WC predicts that Ti3Co2NiSi2Ge (Pm) (remark: doubtful: it includes the strain energy of another functional's geometry) has a ΔHf of -0.79 eV per atom. GGA-PBE predicts that a freestanding sheet of Mo1 S1 Se1 (P-3m1, #164) (2-layer) (remark: doubtful) has a conduction band minimum below the vacuum level of 5.09 eV. LAK gives a neutral Te vacancy (next to 1 Bi and 2 Sb) in a sheet of Bi2InSbTe6 (20-atom cell) (remark: doubtful) a conduction band minimum below the vacuum level of 4.21 eV. GGA-PBEsol gives Al substituting for Si (next to 4 Ni) in CoNiSi4 (R-3m) (12.5% Al) a DOS within ~0.4 eV of EF of 0.270 states/eV per atom. GGA-PBEsol predicts that Hf1 N8 Si3 Zr2 (P1, #1) has a ΔHf of -1.21 eV per atom. LAK gives the neutral Se_Ta defect in Mo1 S2 Se2 Ta1 (P-6m2, #187) (24 atoms/cell) (remark: doubtful) a DOS within ~0.4 eV of EF of 0.196 states/eV per atom. GGA-PBEsol gives delta-ZnCl2(100) (9.6-Å-thick slab) a mean distance to the closest neighbouring atom of 2.197 angstrom, a film thickness measured between the outermost atomic centers of 7.990 angstrom and a shortest nearest-neighbor distance of 2.134 angstrom. PET-OMAD-S (machine-learned potential) predicts that a neutral Zr-on-Ti antisite in Pb3ZrTi2O9 (Cmm2) (30-atom cell, from the pure elements) has a ΔEf of -0.55 eV. r2SCAN+rVV10 predicts that the P_Se defect (site 1 of 4) in Nb1 Se8 W3 (Pmm2, #25) (dopant: P, 12.5%) has a lattice constant a of 3.353 angstrom, a lattice parameter b of 12.80 angstrom, a lattice parameter c of 5.799 angstrom, an average distance from the dopant site to its 3 nearest neighbors of 2.403 angstrom and a volume change per atom of -1.494 %. GGA-PBEsol gives a neutral N vacancy (site 1 of 2) in β-Si3N4 (P63/m) (28-atom cell, N-rich) a ΔEf of 5.55 eV. GGA-PBEsol gives Bi1 La1 O1 Se2 (P4/nmm, #129) an average volume per atom of 24.5 Å³/atom. PBEsol+D3(BJ) predicts that In1 Na1 Te2(101) (I4/mcm, #140) (8.1-Å-thick slab) has an E_vac − E_VBM of 4.83 eV.